crystal & symmetry & case & theory & average nearest-neighbor distance ⟨d$_{NN}$⟩ [angstrom] & average Cu-site bond length (12 nearest neighbors) [angstrom] \\
\hline
Mo$_{2}$RhCu$_{5}$ & No. 38 & on the lattice of Mo2RhCo5 & r2SCAN & 2.488 & 2.562 \\